According to r²SCAN + transition-state theory, interstitial H in amorphous In-Ga oxide (In:Ga = 2:1) (180-atom sample no. 5) (remark: a learned potential made the glass; not checked against measurements) has a kinetic isotope effect for diffusion, DH/DD, at 100 °C of 1.5 and a kinetic isotope effect for diffusion, DH/DD, at 200 °C of 1.5.

At the r²SCAN + transition-state theory level, amorphous indium gallium oxide (In:Ga = 1:2 in atomic ratio) with interstitial hydrogen (180-atom sample no. 8) (remark: a learned potential made the glass; not checked against measurements) shows a kinetic isotope effect for diffusion, DH/DD, at 100 °C of 1.5, a kinetic isotope effect for diffusion, DH/DD, at 200 °C of 1.4 and a kinetic isotope effect for diffusion, DH/DD, at 300 °C of 1.4.

At the r²SCAN + transition-state theory level, interstitial H in amorphous In-Mg oxide (In:Mg = 5:1) (145-atom sample no. 2) (remark: a learned potential made the glass; not checked against measurements) shows a kinetic isotope effect for diffusion, DH/DD, at 100 °C of 1.7, a kinetic isotope effect for diffusion, DH/DD, at 200 °C of 1.5, a kinetic isotope effect for diffusion, DH/DD, at 300 °C of 1.5 and a kinetic isotope effect for diffusion, DH/DD, at 400 °C of 1.4.

According to r²SCAN + transition-state theory, amorphous tin zinc oxide (Sn:Zn = 1:2 in atomic ratio) with interstitial hydrogen (154-atom sample no. 4) (remark: a learned potential made the glass; not checked against measurements) has a kinetic isotope effect for diffusion, DH/DD, at 100 °C of 2.9, a kinetic isotope effect for diffusion, DH/DD, at 200 °C of 2.3, a kinetic isotope effect for diffusion, DH/DD, at 300 °C of 2.0 and a kinetic isotope effect for diffusion, DH/DD, at 400 °C of 1.8.

At the r²SCAN + transition-state theory level, interstitial H in amorphous In-Ga-Zn oxide (In:Ga:Zn = 1:3:6) (154-atom sample no. 7) (remark: a learned potential made the glass; not checked against measurements) shows a kinetic isotope effect for diffusion, DH/DD, at 100 °C of 2.2, a kinetic isotope effect for diffusion, DH/DD, at 200 °C of 1.9 and a kinetic isotope effect for diffusion, DH/DD, at 300 °C of 1.7.